| Compound | Case | Functional | Remark | Result |
|---|---|---|---|---|
| amorphous Ga-Zn oxide (Ga:Zn = 5:1) | Ga atom (bonded to 4 O; 2.75 Å from the defect) (the higher in coupling of 2 such) at interstitial H (charge -1; as a hydroxyl; nearest metals Zn at 2.2 Å, Ga at 2.6 Å, Ga at 2.7 Å, Ga at 2.8 Å and Ga at 2.9 Å) | LAK on r2SCAN geometries | such values missed their lab check; a learned potential made the glass; metals trap two of the electrons; includes a lasting rearrangement of the glass | gallium-71 quadrupolar coupling C_Q 18.4 MHz |
| a-InGaZnO (In:Ga:Zn = 1:1:2) | Ga atom (bonded to 5 O; to 4 O without the defect; 3.46 Å from the defect) at an O vacancy holding one H (charge -1; as H on metal; the missing O was bonded to 1 In, 1 Ga and 2 Zn; nearest metals In at 2.0 Å, Zn at 2.0 Å, Zn at 2.1 Å, Ga at 2.2 Å and Zn at 3.4 Å) | LAK on r2SCAN geometries | such values missed their lab check; a learned potential made the glass; metals trap two of the electrons, and in HSE06 such forms are almost never as stable as charge +1 | gallium-71 quadrupolar coupling C_Q 13.1 MHz |
| amorphous InGaO_x (In/Ga = 1/5) | Ga atom (bonded to 4 O; 3.19 Å from the defect) at an O vacancy (charge +2; the missing O was bonded to 4 Ga; nearest metals Ga at 2.1 Å, Ga at 2.3 Å, Ga at 2.4 Å, Ga at 2.7 Å and Ga at 3.1 Å) | HSE06 on r2SCAN geometries | such values missed their lab check; a learned potential made the glass; includes a lasting rearrangement of the glass; the sign means little, as η is near 1 | gallium-71 quadrupolar coupling C_Q 21.0 MHz |
| amorphous InGaO_x (In/Ga = 1/2) | Ga atom (bonded to 4 O at 1.83 to 1.91 Å) (the lower in coupling of 2 such), non-defective cell, melt-quench realization 3 | r2SCAN | such values missed their lab check; a learned potential made the glass | gallium-71 quadrupolar coupling C_Q 18.0 MHz; quadrupolar asymmetry parameter ηQ 0.75 |
| amorphous GaZnO_x (Ga/Zn = 2/1) | Ga atom (bonded to 4 O; 3.34 Å from the defect) at interstitial H (charge -1; as a hydroxyl; nearest metals Ga at 2.5 Å, Ga at 2.7 Å, Ga at 3.1 Å, Ga at 3.3 Å and Ga at 3.3 Å) | HSE06 on r2SCAN geometries | such values missed their lab check; a learned potential made the glass; metals trap two of the electrons; includes a lasting rearrangement of the glass | gallium-71 quadrupolar coupling C_Q 14.8 MHz |
| amorphous GaZnO_x (Ga/Zn = 1/1) | Ga atom (bonded to 4 O at 1.81 to 1.90 Å) (the highest in coupling of 3 such), non-defective cell, melt-quench realization 3 | r2SCAN | such values missed their lab check; a learned potential made the glass | gallium-71 quadrupolar coupling C_Q 22.9 MHz; quadrupolar asymmetry parameter ηQ 0.46 |
| amorphous In-Ga-Zn oxide (In:Ga:Zn = 5:1:6) | Ga atom (bonded to 4 O; 2.63 Å from the defect) at interstitial H (charge +1; as a hydroxyl; nearest metals Ga at 2.6 Å, In at 2.7 Å, In at 2.8 Å, In at 2.9 Å and Zn at 3.3 Å) | HSE06 on r2SCAN geometries | such values missed their lab check; a learned potential made the glass | gallium-71 quadrupolar coupling C_Q 16.4 MHz |
| a-InGaZnO (In:Ga:Zn = 2:3:1) | Ga atom (bonded to 4 O; 3.82 Å from the defect) at an O vacancy (charge 0; the missing O was bonded to 2 In and 2 Ga; nearest metals In at 1.9 Å, Ga at 1.9 Å, Ga at 2.4 Å, In at 2.4 Å and In at 3.6 Å) | LAK on r2SCAN geometries | such values missed their lab check; a learned potential made the glass | gallium-71 quadrupolar coupling C_Q -12.2 MHz |
| amorphous form of InGaZnO4 | Ga atom (bonded to 4 O; 3.78 Å from the defect) at an O vacancy holding one H (charge -1; as H on metal; the missing O was bonded to 1 In, 1 Ga and 1 Zn; nearest metals Ga at 1.7 Å, Zn at 1.7 Å, In at 2.4 Å, Ga at 2.6 Å and In at 2.9 Å) | HSE06 on r2SCAN geometries | such values missed their lab check; a learned potential made the glass; it may ionize in a larger cell; metals trap two of the electrons, and in HSE06 such forms are almost never as stable as charge +1 | gallium-71 quadrupolar coupling C_Q 31.8 MHz |
| amorphous In-Ga-Zn oxide (In:Ga:Zn = 1:3:6) | Ga atom (bonded to 4 O; to 5 O without the defect; 2.38 Å from the defect) at an O vacancy holding one H (charge +1; as H on metal; the missing O was bonded to 1 In, 1 Ga and 2 Zn; nearest metals Zn at 1.9 Å, Zn at 2.0 Å, Ga at 2.4 Å, In at 2.4 Å and Zn at 2.9 Å) | HSE06 on r2SCAN geometries | such values missed their lab check; a learned potential made the glass | gallium-71 quadrupolar coupling C_Q 30.4 MHz |
| a-InGaZnO (In:Ga:Zn = 1:2:1) | Ga atom (bonded to 4 O; 3.18 Å from the defect) at an O vacancy (charge 0; the missing O was bonded to 2 Ga and 2 Zn; nearest metals Ga at 1.3 Å, Zn at 1.8 Å, Zn at 2.0 Å, Ga at 2.4 Å and Ga at 3.2 Å) | HSE06 on r2SCAN geometries | such values missed their lab check; a learned potential made the glass; includes a lasting rearrangement of the glass | gallium-71 quadrupolar coupling C_Q 11.7 MHz |
| amorphous form of Ga2O3 | Ga atom (bonded to 5 O; 3.44 Å from the defect) at an O vacancy holding one H (charge -1; as H on metal; the missing O was bonded to 3 Ga; nearest metals Ga at 1.6 Å, Ga at 1.9 Å, Ga at 2.1 Å, Ga at 3.2 Å and Ga at 3.4 Å) | LAK on r2SCAN geometries | such values missed their lab check; a learned potential made the glass; metals trap two of the electrons | gallium-71 quadrupolar coupling C_Q -18.8 MHz |
| amorphous InGaO_x (In/Ga = 3/1) | Ga atom (bonded to 4 O at 1.82 to 1.94 Å), non-defective cell, melt-quench realization 8 | r2SCAN | such values missed their lab check; a learned potential made the glass | gallium-71 quadrupolar coupling C_Q 17.5 MHz; quadrupolar asymmetry parameter ηQ 0.17 |
| a-InGaZnO (In:Ga:Zn = 3:1:1) | Ga atom (bonded to 5 O at 1.87 to 2.05 Å), non-defective cell, melt-quench realization 7 | r2SCAN | such values missed their lab check; a learned potential made the glass | gallium-71 quadrupolar coupling C_Q 15.0 MHz; quadrupolar asymmetry parameter ηQ 0.68 |
| amorphous GaZnO_x (Ga/Zn = 1/5) | Ga atom (bonded to 4 O; 3.18 Å from the defect) at an O vacancy holding one H (charge +1; as H on metal; the missing O was bonded to 1 Ga and 3 Zn; nearest metals Ga at 1.8 Å, Zn at 2.1 Å, Zn at 2.6 Å, Zn at 2.8 Å and Ga at 3.2 Å) | HSE06 on r2SCAN geometries | such values missed their lab check; a learned potential made the glass | gallium-71 quadrupolar coupling C_Q 19.9 MHz |
| amorphous In-Ga-Zn oxide (In:Ga:Zn = 3:2:1) | Ga atom (neighbours O at 1.82, 1.87 and 1.90 Å; H at 1.65 Å; nearest metal In at 3.23 Å; 1.65 Å from the defect) at an O vacancy holding two H (charge +2; as one H on metal and a hydroxyl; the missing O was bonded to 2 In, 1 Ga and 1 Zn; nearest metals Zn at 1.8 Å, Ga at 1.9 Å, In at 2.8 Å, In at 2.8 Å and In at 3.2 Å) | LAK on r2SCAN geometries | such values missed their lab check; a learned potential made the glass | gallium-71 quadrupolar coupling C_Q -16.6 MHz; quadrupolar asymmetry parameter ηQ 0.27 |
| a-InGaZnO (In:Ga:Zn = 1:3:2) | Ga atom (bonded to 4 O; 2.44 Å from the defect) at interstitial H (charge +1; as a hydroxyl; nearest metals Ga at 2.4 Å, In at 2.6 Å, Ga at 2.7 Å, Zn at 2.9 Å and Ga at 3.2 Å) | LAK on r2SCAN geometries | such values missed their lab check; a learned potential made the glass | gallium-71 quadrupolar coupling C_Q -17.5 MHz |
| a-InGaZnO (In:Ga:Zn = 1:4:1) | Ga atom (bonded to 5 O; 3.95 Å from the defect) at interstitial H (charge +1; as a hydroxyl; nearest metals Zn at 2.4 Å, Ga at 2.5 Å, Ga at 2.5 Å, In at 2.7 Å and In at 2.8 Å) | LAK on r2SCAN geometries | such values missed their lab check; a learned potential made the glass | gallium-71 quadrupolar coupling C_Q 23.3 MHz |
| a-InGaZnO (In:Ga:Zn = 2:1:2) | Ga atom (bonded to 4 O; 3.86 Å from the defect) at interstitial H (charge -1; as a hydroxyl; nearest metals Ga at 2.3 Å, Zn at 2.4 Å, In at 2.9 Å, Zn at 3.1 Å and In at 3.3 Å) | HSE06 on r2SCAN geometries | such values missed their lab check; a learned potential made the glass; the structure isn't a minimum in HSE06; metals trap two of the electrons, and in HSE06 such forms are almost never as stable as charge +1; includes a lasting rearrangement of the glass | gallium-71 quadrupolar coupling C_Q -22.1 MHz |
| amorphous InGaO_x (In/Ga = 1/1) | Ga atom (bonded to 4 O at 1.85 to 1.87 Å), non-defective cell, melt-quench realization 5 | r2SCAN | such values missed their lab check; a learned potential made the glass; the sign means little, as η is near 1 | gallium-71 quadrupolar coupling C_Q -10.4 MHz; quadrupolar asymmetry parameter ηQ 0.97 |